compound; symmetry; theory; remark; energy of mixing from LaF3 and LaH3 in the P63/mmc structure [meV/atom]
La4H3F9; Cm; PET-MAD-S 1.6 (machine-learned potential); doubtful: the cell and its end members may not have kept one structure; 26.59